When the reaction In-O + H2O → In-OH + H-O of one molecule with one In-O bond in InGaZnO4 in the amorphous state (at one 2.13 Å bond picked for a low transition state, with the attacked In bonded to 5 O, and the leaving O to 1 Ga and 2 In at angles of 94° and 120° to the bond) is calculated with r²SCAN+rVV10 (remark: a learned potential made the glass; other bonds change too), the ΔE_ZPE (free gas + empty glass → pre-reactive complex) is 0.11 eV.
We ran r2SCAN on a vacancy of Ga in β-Ga2O3 [C2/m] (on the Ga site with 4 O neighbours at a mean 1.84 Å, net spin 2 μB at charge -1 and 1 μB at charge -2, in a metastable form at charge -2) (remark: one charge is never the lowest (negative U); the host also self-traps holes; such energies were too low in their lab check) and found that its vertical emission energy for radiative capture of a hole by the defect in charge state -2 is 0.47 eV and its vertical optical ionization energy, hole to the valence band, initial charge state -1 is 2.14 eV.
We ran PBE0-D3(BJ) on the gas-phase reaction GaMe2(OiPr) → GaMe(OiPr) + Me (remark: not checked against measurements) and found that its BDE_298 is 303.6 kJ mol⁻¹ and its reaction entropy change at 298 K, 1 bar is 154 J/(mol K).
We ran r2SCAN on an O atom (bonded to 2 In and 2 Zn; 2.62 Å from the defect) at interstitial H (charge -1; as H on metal; nearest metals In at 1.9 Å, In at 1.9 Å, In at 3.0 Å, In at 3.1 Å and In at 3.4 Å) in amorphous In-Zn oxide (In:Zn = 2:1) (remark: such values missed their lab check; a learned potential made the glass; the structure isn't a minimum in HSE06; usually not the lowest form at this charge) and found that its ¹⁷O quadrupolar coupling constant C_Q is -2.69 MHz and its electric field gradient asymmetry parameter is 0.40.
We ran scalar-relativistic PBE0 on a free pair of neutral neon and technetium atoms (lowest electronic state found, relative to the separate atoms) (remark: not checked against measurements) and found that its interaction energy at a separation of 0.2 Å is 8125.4 eV, its interaction energy at a separation of 0.25 Å is 5039.4 eV, its interaction energy at a separation of 0.3 Å is 3280.1 eV, its interaction energy at a separation of 0.35 Å is 2239.6 eV, its interaction energy at a separation of 0.4 Å is 1595.3 eV and its interaction energy at a separation of 0.45 Å is 1170.5 eV.
We ran ωB97M-V//r²SCAN+rVV10 on AlMe3 adsorbed on fluorinated α-Al2O3(0001), with 15.3 bridging F per nm² (coverage 0.73 per nm², intact) (remark: not checked against measurements; counts from the monomer, though the vapour can be largely dimers) and found that its adsorption energy (negative if bound) is -0.43 eV.
We ran HSE06-D3(BJ)//r²SCAN+rVV10 on the etch step CF4(g) → CF3 (on 1 Ga and 1 N) + F (on 1 Ga) (CF4 breaking its C-F bond) on bare (10-10) surface of GaN (0.99 nm² cell) and found that its computed thin-slab energy gap before the reaction step, taking surface states into account is 2.82 eV, its highest occupied orbital energy of the initial slab on the absolute vacuum scale is -6.30 eV, its E_LUMO − E_vac of the slab before reaction is -3.49 eV, its computed gap between the highest occupied and lowest unoccupied levels of the thin slab at the TS, including surface states is 2.22 eV and its computed E_g of the thin slab with adsorbed products, surface states included is 2.85 eV.
We ran LDA + Landauer transport on Mn at a (11-21)[1-100] STGB in hcp Ru (substituting for Ru, 4.77 solute atoms per nm²) (remark: the same calculation in r2SCAN missed its lab check on pure metals' clean boundaries; the functionals differ widely on the added resistance; what a magnetic solute adds depends strongly on the functional; may not be converged) and found that its solute-induced increase in specific grain boundary resistance is 0.062 fΩ m², its RA product is 0.458 fΩ m², its mean electron reflectance is 41.8 % and its Landauer conductance per unit area is 0.9139 ×10¹⁵ S/m².
We ran HSE06 on Ni on In's site in bixbyite In2O3 [Ia-3] (on the In site with 6 O neighbours at a mean 2.18 Å, net spin 0 μB at charge +1 and 1 μB at charge 0) (remark: a lower electronic state was found; from an extrapolated curve; such barriers missed their lab check, and real ones can be far lower) and found that its height of the crossing point above the initial-state minimum in the configuration coordinate diagram, electron capture at q = +1 is 0.07 eV.
When a C-on-Bi substitution (C_{Bi}) in rhombohedral bismuth telluride is calculated with r²SCAN+rVV10 with HSE06 band edges (remark: spin-orbit coupling matters here, and is left out; this method missed its lab check), the (-/0) CTL above the VBM is 0.67 eV and the (-/0) CTL below the CBM is 0.18 eV.
We ran rev-vdW-DF2 on CH3CH2CH2CH* → CH3CH2CH2C* + H* on Ni/Si-terminated NiSi(111) and found that its transition-state C–H bond length for the bond being broken is 1.75 Å, its ν‡ (magnitude of the imaginary frequency, fixed slab) is 1047 cm-1, its net adsorbate charge at the transition state from Bader analysis is -1.71 e and its E_ZPE(TS) − E_ZPE(IS) is -0.17 eV.
We ran r²SCAN ΔSCF on r²SCAN+rVV10 geometries on a Si atom (in C3H9Si; bonded to 3 C, and to O of the surface) of reacted SiMe3Cl (split into C3H9Si (on O) and Cl (on Hf)) on monoclinic HfO2(001) hydroxylated to 7.6 bridged OH groups/nm² (coverage 0.95 per nm²) (remark: not checked against measurements; other products may be lower) and found that its Si 2p3/2 binding energy shift relative to Si bonded to 3 C and one Cl in gas-phase SiMe3Cl is -1.03 eV, its initial-state part of the Si 2p3/2 shift (relative to Si bonded to 3 C and Cl in gaseous SiMe3Cl) is 0.03 eV and its final-state (screening) part of the Si 2p3/2 shift (relative to Si bonded to 3 C and Cl in gaseous SiMe3Cl) is -1.06 eV.